First-principles data

Ge$_2$S$_3$Te, 2D slab, both in-plane lattice constants changed by +0.8%
functional: HSE06 hybrid DFT
calculated band gap: 0.00 eV